Calculated properties

[r²SCAN ΔSCF on r²SCAN+rVV10 geometries] adsorbate-free Ru(0001), surface Ru atom (bonded to 9 Ru, and to Hf of the adsorbate; level with the adsorbate-free surface's top heavy atom; one of 2 alike) beside reacted HfCp2Cl2 (split into C10H10ClHf (on Ru) and Cl (on Ru)), coverage = 0.99/nm2 (remark: its lab check passed, but had no case like this; other products may be lower): core-level Ru 3d5/2 binding energy (from the Fermi level, calibrated to one measured line) = 279.52 eV, core-level Ru 3d5/2 binding-energy shift (relative to the substrate's own line) = -0.48 eV, initial-state part of the Ru 3d5/2 shift (relative to the substrate's own line) = -0.49 eV, final-state (screening) part of the Ru 3d5/2 shift (relative to the substrate's own line) = 0.01 eV